Calculated properties

[DFT-LDA] HfO2 in the tetragonal P42/nmc structure with Lu replacing 6.25% of the cations, charge-balanced by vacancies on 1.56% of the O sites, film constrained in plane to the (111) net of the polar phase, biaxially strained by +2%, own lowest-energy orientation, alloy modeled by one Hf30Lu2O63 SQS (remark: not checked against measurements; the tetragonal cell is distorted, and is tetragonal only on average): average ion-clamped dielectric constant ε∞ = 5.08
[r2SCAN meta-GGA] P42/nmc HfO2 containing 3.12 cation% Mg, compensating O vacancies on 1.56% and further uncompensated O vacancies on 1.56% of the O sites, fully relaxed Hf31MgO62 supercell, one special quasi-random structure (remark: not checked against measurements; the tetragonal cell is distorted, and is tetragonal only on average; the cell is held, and may deform if free; the atoms moved further after the cell was relaxed, which leaves some stress): average ion-clamped dielectric constant ε∞ = 4.79
[HSE06 hybrid DFT] monoclinic ZrO2, space group P21/c, with Sr on 6.25% and W on 6.25% of cation sites, fully relaxed Zr28Sr2W2O64 supercell, one special quasi-random structure (remark: not checked against measurements): average ion-clamped dielectric constant ε∞ = 4.54
[r2SCAN meta-GGA] tetragonal (P42/nmc) Hf0.5Zr0.5O2 with Si on 6.25% of the cation sites and Ce on 6.25% of the cation sites, stress-free, one quasi-random Hf14Zr14Si2Ce2O64 cell (remark: not checked against measurements; the tetragonal cell is distorted, and is tetragonal only on average; the cell is held, and may deform if free): average ion-clamped dielectric constant ε∞ = 4.90
[r2SCAN+rVV10] P42/nmc-phase Hf0.5Zr0.5O2 with 6.25% La and 6.25% Gd cation substitution, compensated by vacancies on 3.12% of the O sites, fully relaxed Hf14Zr14La2Gd2O62 supercell, one special quasi-random structure (remark: not checked against measurements; the tetragonal cell is distorted, and is tetragonal only on average): average ion-clamped dielectric constant ε∞ = 4.84
[HSE06 hybrid DFT] Pca2₁ Hf0.5Zr0.5O2:C (3.12% anion-site substitution, 3.12% of O sites vacant for charge compensation), fully relaxed Hf16Zr16C2O60 supercell, one special quasi-random structure (remark: not checked against measurements): average ion-clamped dielectric constant ε∞ = 4.77
[HSE06 hybrid DFT] Al-substituted m-phase Hf0.25Zr0.75O2 (P21/c) with an Al cation fraction of 12.5% and a compensating O-vacancy fraction of 3.12%, fully relaxed Zr21Hf7Al4O62 supercell, one special quasi-random structure (remark: not checked against measurements): average ion-clamped dielectric constant ε∞ = 4.29
[r2SCAN meta-GGA] monoclinic ZrO2, space group P21/c, with Ga on 3.12% and V on 3.12% of cation sites, fully relaxed Zr30GaVO64 supercell, one special quasi-random structure (remark: not checked against measurements): average ion-clamped dielectric constant ε∞ = 4.92
[DFT-LDA] tetragonal HfO2:Ba,Ta (P42/nmc, 6.25% Ba and 12.5% Ta relative to all cations), fully relaxed Hf26Ta4Ba2O64 supercell, one special quasi-random structure (remark: not checked against measurements; the tetragonal cell is distorted, and is tetragonal only on average; the atoms moved further after the cell was relaxed, which leaves some stress): average ion-clamped dielectric constant ε∞ = 5.29
[r2SCAN+rVV10] charge-compensated La/Sc co-doped polar orthorhombic ZrO2 (Pca2_1) with La on 3.12% and Sc on 3.12% of cation sites and vacancies on 1.56% of O sites, fully relaxed Zr30LaScO63 supercell, one special quasi-random structure (remark: not checked against measurements): average ion-clamped dielectric constant ε∞ = 5.02
[r2SCAN+rVV10] tetragonal ZrO2 (P42/nmc) with anion-sublattice substitution of 3.12% N and 3.12% Cl, supercell of Zr32O60N2Cl2, σij = 0 for all components (remark: not checked against measurements; the tetragonal cell is distorted, and is tetragonal only on average): average ion-clamped dielectric constant ε∞ = 5.18
[DFT-LDA] monoclinic HfO2, space group P21/c, with La on 6.25% and V on 6.25% of cation sites, fully relaxed Hf28La2V2O64 supercell, one special quasi-random structure (remark: not checked against measurements): average ion-clamped dielectric constant ε∞ = 5.28
[HSE06 hybrid DFT] monoclinic ZrO2, space group P21/c, with Al on 3.12% and V on 3.12% of cation sites, fully relaxed Zr30AlVO64 supercell, one special quasi-random structure (remark: not checked against measurements): average ion-clamped dielectric constant ε∞ = 4.54
[DFT (PBEsol)] polar orthorhombic (Pca21) HfO2 with Tm on 6.25% of the cation sites and compensating vacancies on 1.56% of the O sites, fully relaxed Hf30Tm2O63 supercell, one special quasi-random structure (remark: not checked against measurements): average ion-clamped dielectric constant ε∞ = 5.07
[DFT (PBEsol)] monoclinic (P21/c) Hf0.5Zr0.5O2 with La on 3.12% of the cation sites and P on 3.12% of the cation sites, stress-free, one quasi-random Hf15Zr15LaPO64 cell (remark: not checked against measurements): average ion-clamped dielectric constant ε∞ = 5.05
[r2SCAN meta-GGA] aluminum and hydrogen co-doped monoclinic Hf0.5Zr0.5O2 (P21/c) with cation-site and anion-site dopant fractions of 3.12% and 1.56% respectively, fully relaxed Zr16Hf15AlO63H supercell, one special quasi-random structure (remark: not checked against measurements): average ion-clamped dielectric constant ε∞ = 4.66
[r2SCAN meta-GGA] yttrium and fluorine co-doped monoclinic HfO2 (P21/c) with cation-site and anion-site dopant fractions of 3.12% and 1.56% respectively, fully relaxed Hf31YO63F supercell, one special quasi-random structure (remark: not checked against measurements): average ion-clamped dielectric constant ε∞ = 4.50
[DFT-LDA] polar orthorhombic (Pca21) HfO2 with La on 3.12% of the cation sites and V on 3.12% of the cation sites, stress-free, one quasi-random Hf30LaVO64 cell (remark: not checked against measurements): average ion-clamped dielectric constant ε∞ = 5.34
[DFT (PBEsol)] charge-compensated La/Sc co-doped polar orthorhombic ZrO2 (Pca2_1) with La on 6.25% and Sc on 6.25% of cation sites and vacancies on 3.12% of O sites, fully relaxed Zr28La2Sc2O62 supercell, one special quasi-random structure (remark: not checked against measurements; a more distorted form of the stress-free polar phase is lower): average ion-clamped dielectric constant ε∞ = 5.39
[r2SCAN+rVV10] tetragonal ZrO2:Mg,W (P42/nmc, 6.25% Mg and 6.25% W relative to all cations), fully relaxed Zr28Mg2W2O64 supercell, one special quasi-random structure (remark: not checked against measurements; the tetragonal cell is distorted, and is tetragonal only on average): average ion-clamped dielectric constant ε∞ = 5.03
[DFT (PBEsol)] Hf0.5Zr0.5O2 in the tetragonal P42/nmc structure with Tb replacing 18.8% of the cations, charge-balanced by vacancies on 4.69% of the O sites, fully relaxed Hf13Zr13Tb6O61 supercell, one special quasi-random structure (remark: not checked against measurements; the tetragonal cell is distorted, and is tetragonal only on average; nearer to cubic than to tetragonal): average ion-clamped dielectric constant ε∞ = 5.17
[HSE06 hybrid DFT] tetragonal (P42/nmc) ZrO2 with Al on 3.12% of the cation sites and H on 1.56% of the anion sites, stress-free, one quasi-random Zr31AlO63H cell (remark: not checked against measurements): average ion-clamped dielectric constant ε∞ = 4.71
[HSE06 hybrid DFT] monoclinic Hf0.5Zr0.5O2, space group P21/c, with Sr on 6.25% and Ta on 12.5% of cation sites, fully relaxed Hf13Zr13Ta4Sr2O64 supercell, one special quasi-random structure (remark: not checked against measurements): average ion-clamped dielectric constant ε∞ = 4.41
[DFT-LDA] polar orthorhombic (Pca21) HfO2 with La on 3.12% of the cation sites and H on 1.56% of the anion sites, stress-free, one quasi-random Hf31LaO63H cell (remark: not checked against measurements): average ion-clamped dielectric constant ε∞ = 5.17